Calculated properties

Task: estimate the AM05 result for a (110)-oriented surface of Fe-Pt-Pd-Ni compound Fe6PtPdNi2 (space group P4mm, #99) (thickness t = 5.6 Å).
Answer: work function Φ 4.35 eV

Task: estimate the DFT (r2SCAN) result for the point defect O_F in sodium lithium molybdenum fluoride (NaLi2MoF6) (space group R-3, #148) (sublattice concentration 1/24).
Answer: total spin magnetic moment of the cell 11 μ_B and maximum atom-resolved spin moment 1.989 μ_B

Task: estimate the DFT-PBEsol result for the Ta-V compound Ta8V (space group I4/mmm, #139).
Answer: density of states within about 0.4 eV of the Fermi energy 1.363 states/eV per atom

Q: What does SOGGA give for the point defect In_Si in CsCl-type ruthenium monosilicide (space group Pm-3m, #221) (sublattice concentration 1/16) (remark: doubtful: it includes the strain energy of another functional's geometry)?
A: The substitutional energy is 2.32 eV.

Q: What does optB86b-vdW give for AgBGeO4 (space group I-4, #82) (remark: doubtful: it includes the strain energy of another functional's geometry)?
A: The E_form is -1.68 eV/atom.

Q: What does GAM give for the point defect Pb_Ga in zirconium gallium antimonide (Zr2GaSb3) (space group P-4m2, #115) (sublattice concentration 1/4)?
A: The density of states within about 0.4 eV of the Fermi energy is 0.402 states/eV per atom.

Q: What does GAM give for the point defect V_Hf^{×} (site 2 of 4) in a sheet of ZrHf4STe9 (30-atom simulation cell) (remark: doubtful)?
A: The work function Φ is 4.77 eV.

Task: estimate the DFT-PBEsol result for a slab cut parallel to the (11-20) plane of rubidium beryllium phosphide (Rb4BeP2) (approximately 9 Å thick, indexed in the ordered unit cell, with Sn on the outermost Be sites).
Answer: E_vac − E_CBM 2.50 eV

Q: What does r²SCAN+SOC give for the point defect V_Si^{×} in Nb10Si6C (space group P-31m, #162) (34-atom simulation cell)?
A: The density of states within about 0.4 eV of the Fermi energy is 0.462 states/eV per atom.

Task: estimate the DFT-PBEsol result for Sr2SiGeH12 (space group R-3m) (remark: doubtful: the cell and its end members may not have kept one structure).
Answer: excess enthalpy over a mechanical mixture of R-3m SrGeH6 and R-3m SrSiH6 0.955 meV atom⁻¹

Q: What does r²SCAN+rVV10 give for GaIn7Te3Se5 (space group P3m1, #156)?
A: The theoretical max. energy gap near E_F is 0.378 eV and the theoretical highest occupied to lowest unoccupied eigenvalue gap is 0.378 eV.

Task: estimate the rSCAN result for the point defect As_Se (site 4 of 4) in ZrSSe (space group P3m1, #156) (25% As doping) (remark: doubtful).
Answer: total spin magnetic moment of the cell 0.093 μ_B and maximum atom-resolved spin moment 0.031 μ_B

Task: estimate the DFT (r2SCAN) result for Na substituting for Si in Si2N2O (space group Cmc21) (1 in 12).
Answer: theoretical max. energy gap near E_F 3.892 eV and theoretical highest occupied to lowest unoccupied eigenvalue gap 0.328 eV

Task: estimate the DFT-PBEsol result for Cu substituting for Ni in L12 PtNi3 (space group Pm-3m) (1 in 24).
Answer: density of states within about 0.4 eV of the Fermi energy 1.499 states/eV per atom, spin polarisation of the electronic states near the Fermi level -47.52 %, total spin magnetic moment of the cell 17.31 μ_B and maximum atom-resolved spin moment 0.732 μ_B

Task: estimate the PET-OMat-S (machine-learned potential) result for platinum nickel silicide (Pt6Ni5Si) (space group Cmmm, #65) (remark: without LO-TO splitting).
Answer: highest-frequency Γ mode without LO–TO splitting 276 cm^-1

Q: What does DFT-PBEsol give for a (010)-oriented surface of Si4C3Ge (space group Pmc21, #26) (thickness t = 11.3 Å)?
A: The E_vac − E_CBM is 4.70 eV.

Task: estimate the DFT (r2SCAN) result for a (100)-oriented surface of CuBaSeF (space group P4/nmm, #129) (thickness t = 6.2 Å).
Answer: E_vac − E_CBM 2.09 eV

Task: estimate the BLYP result for the La-Ru-In compound La3RuIn (space group P63/mmc, #194) (remark: doubtful: it includes the strain energy of another functional's geometry).
Answer: E_form -0.42 eV/atom

Task: estimate the DFT-PBEsol result for the point defect V_Ta^{×} (14-fold site) in Ta-Ni compound Ta4Ni3 (space group Cmmm, #65) (28-atom simulation cell).
Answer: density of states within about 0.4 eV of the Fermi energy 0.937 states/eV per atom

Task: estimate the r²SCAN-L result for Cd substituting for Au in Be12Au (space group I4/mmm) (1 in 4).
Answer: density of states within about 0.4 eV of the Fermi energy 0.255 states/eV per atom

Task: estimate the r²SCAN+rVV10 result for the point defect Ru_Pt in 1T-platinum diselenide (sublattice concentration 1/9).
Answer: lattice constant a 3.741 Å, c lattice constant 5.067 Å, mean distance between the dopant and its 6 nearest neighbours 2.481 Å and volume change per atom -3.487 %

Q: What does DFT-PBEsol give for the point defect Cu_Hf^{×} (8-fold site) in Hf-Cu compound Hf5Cu3 (space group P4/mmm, #123) (supercell size: 32 atoms, chemical potential limit: Hf-rich)?
A: The ΔE_f is 1.00 eV.

Q: What does vdW-DF3-opt2 give for scheelite-type yttrium orthovanadate?
A: The theoretical E_gap is 2.72 eV.
In the lab, YVO4 (I41/amd) shows a band gap of 3.5 eV (host of activated phosphor).

Task: estimate the WC result for scandium hafnium boride (Sc2HfB6) (space group P6/mmm, #191).
Answer: density of states within about 0.4 eV of the Fermi energy 0.248 states/eV per atom